Simulation summary

Crystal; Case; Theory; Remark; Result
vacant Ga site with added H near the interface between amorphous SiO2 and the amorphous InGaZnO4 beneath it; within non-crystalline InGaZnO4, 2.6 Å from interface no. 1; HISS; "one site in one model; the defect moves or rebonds away from this site; includes a wider rearrangement of the stack; an unsure charge correction; not checked against measurements"; "binding energy E_b referenced to an isolated H atom, positive for a bound state, with the defect charge unchanged at +3 5.55 eV; binding energy of H relative to a free H atom (positive if bound), Fermi level at the VBM of amorphous InGaZnO4 5.55 eV"
substitutional tungsten (W_In) with additional hydrogen near the a-HfO2/a-In3GaZn2O8 heterointerface; within non-crystalline In3GaZn2O8, 6.6 Å from interface no. 1; HISS; "one site in one model; not checked against measurements"; "binding energy E_b referenced to an isolated H atom, positive for a bound state, with the defect charge unchanged at +3 2.72 eV; binding energy of H relative to a free H atom (positive if bound), Fermi level at the VBM of amorphous In3GaZn2O8 5.34 eV; binding energy of H relative to a free H atom (positive if bound), Fermi level at midgap of amorphous In3GaZn2O8 3.74 eV; binding energy of H relative to a free H atom (positive if bound), Fermi level at the CBM of amorphous In3GaZn2O8 2.38 eV"